Simulation summary

Compound & System & Method & Remark & Result \\
\hline
amorphous SiO2 with 4.1 OH per nm² & (1-ethyl-1,4-cyclohexadiene)(ethylbenzene)ruthenium adsorbed on a full inhibitor layer of trimethoxy(propyl)silane (bound by Si(nPr)(OMe)3 + H* → SiC5H13O2* + CH4O; 2.8 per nm²), 1.45 nm² cell & transition-state theory on rev-vdW-DF2//r2SCAN+rVV10 & not checked against measurements; one patch of a glass that a learned potential made; the slab has a lower form; with estimated vibrations & log10 of the rate coefficient for molecular desorption in s⁻¹ at 150 °C 12.8 \\
bare copper(111) & HfCl4 adsorbed on a full inhibitor layer of thiophene (bound by thiophene → C4H3S* + ½ H2; 4.7 per nm²), less one molecule per cell,, A = 1.48 nm² per cell & transition-state theory on optB88-vdW//r2SCAN+rVV10 & not checked against measurements; the inhibitors move aside, over an unknown barrier; with estimated vibrations & log10 of the rate coefficient for molecular desorption in s⁻¹ at 150 °C 12.5 \\
bare TiN(100) & SiH3(NSi2H6) adsorbed on a full inhibitor layer of butanethiol (bound by BuSH → C4H9S* + ½ H2; 5.6 per nm²), 1.78 nm² cell & transition-state theory on optB88-vdW//r2SCAN+rVV10 & not checked against measurements; the reference layer relaxed to a lower form; with estimated vibrations & log10 of the rate coefficient for molecular desorption in s⁻¹ at 150 °C 11.9; log10 of the rate coefficient for molecular desorption in s⁻¹ at 250 °C 12.7 \\